r2SCAN molecular dynamics gives the recoil ejection of Cl from the surface of germanium (100) (clean p(2×2) asymmetric-dimer starting surface, HCl uptake 4.7 nm⁻²) (4.224 eV primary knock-on atom Cl in the topmost position, 1 Cl–Ge bond to the slab, directed along the normal toward vacuum, 1.28 nm² cell, 0 K, one simulation) a kinetic energy of the chlorine atom's motion normal to the surface at 12.9 fs into the trajectory of 3.23 eV, a kinetic energy of the chlorine atom's motion normal to the surface at 23.84 fs into the trajectory of 2.30 eV, a kinetic energy of the chlorine atom's motion normal to the surface at 41.44 fs into the trajectory of 1.36 eV, a kinetic energy of the chlorine atom's motion normal to the surface at 61.24 fs into the trajectory of 0.87 eV and a kinetic energy of the chlorine atom's motion normal to the surface at 85.44 fs into the trajectory of 0.60 eV.